First-principles data

Compound & Space group & System & Theory & Result \\
\hline
Ti3Ir2Si3 & #63 & - & r2SCAN & maximum ρλ over the transport axes 18.4 ×10⁻¹⁶ Ω m² \\
ReBe2 & P63/mmc & - & r2SCAN & bulk modulus B 255 GPa \\
Ag3SbS4 & I-42m & - & r2SCAN & conduction-band effective mass 0.14 m0 \\
Sc2Pd3Zn & #164 & - & r2SCAN & atomic volume 16 A^3/atom \\
Tb3Ir3Ga8 & Immm & - & r2SCAN & mean Tb Bader volume 16.8 Å³; mean Ir Bader volume 21.4 Å³; mean Ga Bader volume 17.1 Å³ \\
Ba2Pd4Sb3P & P-4m2 & 121Sb Mössbauer spectrum & r2SCAN & mean isomer shift δ with respect to InSb 0.46 mm/s \\
Zr4CN & #109 & - & r2SCAN & unscreened Drude plasma energy 3.32 eV; unscreened plasma energy (minimum over polarisation directions) 3.24 eV; lowest-energy plasmon 17.36 eV; percentage of solar radiation absorbed by an opaque slab 51 %; visible transmittance T_vis at a film thickness of 10 nm 35 %; energy width ΔE of the hyperbolic window 0.00 eV \\
Y3Mg2Au4 & Amm2 & - & r2SCAN & mean Bader effective charge QB of Y 1.74 e; mean Bader effective charge QB of Mg 1.45 e; mean Bader effective charge QB of Au -2.03 e \\
Li2NpZr2S6 & #12 & - & r2SCAN & principal component of the electric field gradient at the lithium site 0.03 ×10²¹ V/m²; principal component of the electric field gradient at the zirconium site -1.32 ×10²¹ V/m²; Zr-site field-gradient asymmetry parameter 0.99; absolute value of eQV_zz/h at the zirconium nucleus 5.61 MHz; highest nuclear quadrupole resonance frequency of zirconium 1.49 MHz \\
Bi7IrBr12 & #166 & - & r2SCAN+rVV10 & mean Bi Bader volume 25.8 Å³; mean Ir Bader volume 25.1 Å³; mean Br Bader volume 38.1 Å³ \\
Ba4BiTe2Br & #139 & - & HSE06 & calculated Eg^dir 1.04 eV; calculated fundamental gap including spin–orbit effects 0.57 eV; calculated direct band gap with SOC 0.57 eV \\
Ta2CoAs & #38 & - & r2SCAN & absolute value of eQV_zz/h at the arsenic nucleus 33.4 MHz; highest nuclear quadrupole resonance frequency of arsenic 17.9 MHz \\
C2H4K2N2O5 & #14 & - & HSE06 & calculated Eg^dir 4.52 eV; calculated fundamental gap including spin–orbit effects 4.50 eV \\
CuAsSe & #60 & - & r2SCAN & bulk-to-shear modulus ratio 2.37; longitudinal elastic wave velocity (vl) 4.34 km s⁻¹; speed of sound (transverse waves) 2.26 km s⁻¹; average acoustic velocity 2.52 km s⁻¹; Debye temp. 271 K; minimum phonon thermal conductivity 0.64 W/mK \\
Ca2IrSi2 & C2/m & - & r2SCAN & reflectance (λ = 450 nm) 44 %; reflectance (λ = 550 nm) 43 %; reflectance (λ = 633 nm) 43 %; reflectance (λ = 650 nm) 43 % \\
PaI2Br & #44 & - & r2SCAN+rVV10 & b-axis hole mass mh,b 18 m0; hole effective mass along the a axis 38 m0 \\